Ru [P6_3/mmc, #194], free-standing 0.68 nm thick (11-20) film, 5-atomic-layer slab, ordered O adsorption on the top side at a coverage of 5 × 10¹⁴ atoms/cm² by r²SCAN (remark: magnetic here, unlike the bulk, perhaps spuriously) -> relaxed interlayer distance between layers 1 and 2 from the top 1.201 angstrom, relaxed interlayer distance between layers 2 and 3 from the top 1.405 angstrom, relaxed interlayer distance between layers 3 and 4 from the top 1.341 angstrom
CoSi [P2_13, #198], free-standing 3.07 nm thick (100) film, 56 atomic layers thick, both Co/Si surface layers 1.32 Å above the subsurface Co/Si layer as cut by r²SCAN (remark: magnetic here, unlike the bulk, perhaps spuriously) -> relaxed interlayer distance between layers 1 and 2 from the top 0.155 angstrom, relaxed interlayer distance between layers 2 and 3 from the top 1.196 angstrom, relaxed interlayer distance between layers 3 and 4 from the top (negative because their order is reversed) -0.081 angstrom
NiSi [Pnma, #62], free-standing 1.11 nm thick (001) film, atomic layers: 16, termination: Si on Ni (both surfaces), as-cut outer layer spacing: 0.59 Å, adsorbate: O (ordered, top surface), coverage: 5.9 atoms/nm² by r²SCAN -> relaxed interlayer distance between layers 1 and 2 from the top 0.577 angstrom, relaxed interlayer distance between layers 2 and 3 from the top 0.604 angstrom, relaxed interlayer distance between layers 3 and 4 from the top 0.604 angstrom